Calculated properties

- amorphous InGaZnO4 of low density (5.53 g/cm³), Ga atom (with a share of the trapped electrons; neighbours O at 1.88, 1.91 and 1.93 Å; nearest metal In at 2.62 Å; 3.0 Å from the defect) at interstitial H (charge -1; as a hydroxyl; nearest metals Ga at 2.6 Å, Ga at 2.7 Å, Zn at 2.8 Å, In at 2.9 Å and In at 3.0 Å): DFT-r2SCAN (remark: a learned potential made the glass; metals trap two of the electrons, and in HSE06 such forms are almost never as stable as charge +1; includes a lasting rearrangement of the glass) defect-induced increase in the s-electron population of the atom's sphere 0.08